First-principles data

At the DFT (r2SCAN) level, antimony replacing tantalum in Cs$_2$TaCl$_6$ in Fm-3m (1 in 4) (remark: doubtful: the average over energy may be far from the value at the Fermi level itself, and can even change the other way) shows a D(E) averaged from about 0.4 eV below to about 0.4 eV above E$_F$ of 0.323 states/eV per atom.
At the DFT (PBE) level, a (11-20)-oriented surface of ordered In$_{0.5}$Ga$_{0.5}$As in P3m1 (4.2 Å film) shows a theoretical band-gap energy of 1.8 eV. Experiment gives In0.5Ga0.5As (alloy, F-43m) a band gap of 0.72 eV (polycrystal, 300 K, direct, n = 5e16 to 2.5e18 cm-3, photoconductivity).
According to DFT (LDA), a (001)-oriented surface of high-temperature clinoenstatite (magnesium metasilicate) (7.4 Å film) has an IP of 6.2 eV.
At the DFT (PBEsol) level, ScIn$_4$GaN$_6$ in C2/m shows an a of 16.71 Å, a b of 3.221 Å and a cell parameter along the c axis of 5.599 Å.
At the DFT (r2SCAN) level, a neutral oxygen vacancy (next to 2 Ir and 1 Nb) in NbWIr$_2$O$_8$ in Cmmm (24-atom cell, from the pure elements) (remark: doubtful: it includes the strain energy of another functional's geometry) shows an E$_{form}$ of 3.7 eV.
At the DFT (PBEsol) level, a (11-20)-oriented surface of ordered Mg$_{0.5}$Zn$_{0.5}$O in R3m (9.7 Å film) shows an electron affinity (EA) of 3.7 eV.
At the DFT (PBE) level, hafnium replacing niobium in NbMoN$_2$ in P6$_3$/mmc (1 in 8) (remark: doubtful) shows an energy of substitution of -0.7 eV.
According to RPBE, a (10-10)-oriented surface of 2H-silicon carbide (13.4 Å film, hydrogen-capped) has a theoretical direct band gap of 2.963 eV. Experiment gives bulk SiC (cubic, F-43m) a smallest direct gap of 6.0 eV (300 K).